Computed values

Q: What does rev-vdW-DF2 give for Sc(cyclo[CCHCHCHCH])CpCl adsorbed on Al/Sc-terminated Al3Sc(111)?
A: The Sc–Cl bond distance in the adsorbate is 2.55 angstrom.